DFT results

When the (010) surface plane of Au₃InSbBi [P2₁/m] (8.2 Å film) is calculated with DFT (PBEsol), the surface energy is 0.5 J/m². When the (112̄0) surface plane of Nb₄AuSiC₂ [P6̄m2] (7.9 Å film) is calculated with HSEsol (remark: doubtful: it includes the strain energy of another functional's geometry), the surface energy is 2.7 J/m². We ran DFT (PBEsol) on the (001) surface plane of AuSb [Pnma] (11.2 Å film) and found that its surface energy is 0.5 J/m². When the (11-20) surface of Al2PSb [R3m] (10.3 Å film) is calculated with DFT (PBEsol), the surface energy is 0.6 J/m².